MnNi2Zn (space group Fm-3m), cobalt incorporated on the nickel sublattice (Co_Ni), 1 out of 16
functional: PET-OMat-S (machine-learned potential)
substitution energy: 0.21 eV

ordered Ta0.5Nb0.5W1.75Mo0.25 (space group P3m1), hafnium incorporated on the niobium sublattice (Hf_Nb) (14-fold site), 1 out of 6
functional: r2SCAN+SOC
remark: doubtful: it includes the strain energy of another functional's geometry
substitution energy: 0.50 eV

Zr4CuP (space group P4/mcc), boron incorporated on the phosphorus sublattice (B_P), 1 out of 4
functional: DFT (PBEsol)
substitution energy: 2.18 eV

Rh3AuZn4 (space group Pmmm), cadmium incorporated on the gold sublattice (Cd_Au), 1 out of 4
functional: r2SCAN+rVV10
substitution energy: 0.49 eV

Nb4Pt5Sn5 (space group P1), zinc incorporated on the platinum sublattice (Zn_Pt) (7-fold site), 1 out of 10
functional: DFT (PBEsol)
remark: doubtful
substitution energy: 3.10 eV

La3SnO (space group R-3m), chlorine incorporated on the oxygen sublattice (Cl_O), 1 out of 7
functional: r2SCAN meta-GGA
remark: doubtful
substitution energy: 3.71 eV

BaCu4P2 (space group C2/m), selenium incorporated on the phosphorus sublattice (Se_P), 1 out of 10
functional: PET-MAD-S 1.6 (machine-learned potential)
substitution energy: -0.35 eV

Nb5Ru (space group C2/m), tantalum incorporated on the niobium sublattice (Ta_Nb) (site 1 of 3), 1 out of 20
functional: HSE06 hybrid DFT
remark: doubtful: it includes the strain energy of another functional's geometry
substitution energy: -0.13 eV

stannite Cu2ZnGeTe4, cobalt incorporated on the germanium sublattice (Co_Ge), 1 out of 4
functional: vdW-DF-cx
remark: doubtful: it includes the strain energy of another functional's geometry
substitution energy: 1.18 eV

RuCo3Si8 (space group Fmmm), gold incorporated on the cobalt sublattice (Au_Co) (site 2 of 2), 1 out of 6
functional: TM
remark: doubtful: it includes the strain energy of another functional's geometry
substitution energy: 1.68 eV

Zr3In (space group P6_3/mmc), thallium incorporated on the indium sublattice (Tl_In) (site 2 of 2), 1 out of 8
functional: SOGGA11
remark: doubtful: it includes the strain energy of another functional's geometry
substitution energy: 0.25 eV

Zr3Nb2CN4 (space group Cm), Ti substituting for Nb (next to 3 C and 3 N), 1 in 6
functional: HSE06 hybrid DFT
remark: doubtful: it includes the strain energy of another functional's geometry
substitution energy: -0.99 eV

HgZn2O3 (space group Fdd2), Cd substituting for Zn (site 1 of 3), 1 in 8
functional: optPBE-vdW
remark: doubtful: it includes the strain energy of another functional's geometry
substitution energy: 0.77 eV

Ga4Al2BP7 (space group R3m), cadmium incorporated on the gallium sublattice (Cd_Ga) (site 4 of 4), 1 out of 16
functional: r2SCAN meta-GGA
substitution energy: 1.90 eV

AsS2 (space group P21), Si substituting for S (site 1 of 8), 1 in 16
functional: PBEsol+D3(BJ)
remark: doubtful: it includes the strain energy of another functional's geometry
substitution energy: 1.73 eV

Zr3Pd4 (space group R-3), zinc incorporated on the palladium sublattice (Zn_Pd) (site 2 of 3), 1 out of 16
functional: rev-vdW-DF2
remark: doubtful: it includes the strain energy of another functional's geometry
substitution energy: 0.93 eV

Pb3S2Se (space group C2/c), Sb substituting for Se, 1 in 6
functional: r2SCAN+rVV10
remark: doubtful
substitution energy: 1.92 eV

stannite Cu2CdSnS4 (space group I-42m), Si substituting for Cu, 1 in 8
functional: DFT (PBEsol)
substitution energy: 1.76 eV

Ag3AsO4 (space group R3c), P substituting for O (1-fold site), 1 in 16
functional: HSE06 hybrid DFT
remark: doubtful: it includes the strain energy of another functional's geometry
substitution energy: 2.77 eV

Ti3MnRh2 (space group P4/mmm), tungsten incorporated on the titanium sublattice (W_Ti) (14-fold site), 1 out of 12
functional: HSE06 hybrid DFT
substitution energy: 1.92 eV

zircon LuVO4, lanthanum incorporated on the lutetium sublattice (La_Lu), 1 out of 6
functional: r2SCAN meta-GGA
substitution energy: 0.37 eV

Hf2NiAsP (space group P6_3/mmc), platinum incorporated on the nickel sublattice (Pt_Ni), 1 out of 6
functional: TM
remark: doubtful: it includes the strain energy of another functional's geometry
substitution energy: 0.60 eV

NiAs-type TiSe (space group P63/mmc), Te substituting for Se, 1 in 18
functional: PET-OMAD-S (machine-learned potential)
substitution energy: 1.28 eV

LiNbO3-type ZnGeO3 (space group R3c), B substituting for Ge, 1 in 8
functional: SevenNet-l3i5 (machine-learned potential)
substitution energy: 0.05 eV

ordered Hf0.75Zr0.25O2 (space group I-42m), scandium incorporated on the zirconium sublattice (Sc_Zr), 1 out of 5
functional: vdW-DF-cx
remark: doubtful: it includes the strain energy of another functional's geometry
substitution energy: 2.46 eV

Li3AlGa2O6 (space group C2/m), lead incorporated on the lithium sublattice (Pb_Li) (site 2 of 2), 1 out of 12
functional: HSE06 hybrid DFT
remark: doubtful: it includes the strain energy of another functional's geometry
substitution energy: 8.83 eV

Sr2TiAlO6 (space group Fm-3m), yttrium incorporated on the strontium sublattice (Y_Sr), 1 out of 8
functional: BLYP
remark: doubtful: it includes the strain energy of another functional's geometry
substitution energy: -2.32 eV

Hf2ZrAgN (space group P2/m), carbon incorporated on the nitrogen sublattice (C_N), 1 out of 6
functional: SevenNet-0 (machine-learned potential)
substitution energy: 1.84 eV

famatinite-type Cu3AsSe4, tantalum incorporated on the copper sublattice (Ta_Cu) (site 2 of 2), 1 out of 15
functional: DFT (PBEsol)
substitution energy: -0.25 eV

orthorhombic FeSi2, ruthenium incorporated on the iron sublattice (Ru_Fe) (site 1 of 2), 1 out of 8
functional: MACE-MPA-0 (machine-learned potential)
substitution energy: -0.07 eV

Y3Pd2 (space group R-3), Zr substituting for Y (10-fold site), 1 in 18
functional: r2SCAN meta-GGA
substitution energy: 0.67 eV

Mg3Cd3S2Te4 (space group P1), chlorine incorporated on the sulfur sublattice (Cl_S) (next to 2 Cd and 2 Mg), 1 out of 6
functional: HSE06 hybrid DFT
remark: doubtful: it includes the strain energy of another functional's geometry
substitution energy: 1.02 eV